First-principles data

Crystal, Space group, Functional, Result
V3GeC, Cmcm, DFT (r2SCAN), mass density 6.63 g cm⁻³; signed distance to the hull of all other phases (positive above) -16 meV atom⁻¹; cohesion energy 5.64 eV atom⁻¹; N(E_F) 0.55 per eV per atom
CsSb2F7, Fmm2, DFT (r2SCAN), mass density 4.26 g cm⁻³; signed distance to the hull of all other phases (positive above) 50 meV atom⁻¹; cohesion energy 3.80 eV atom⁻¹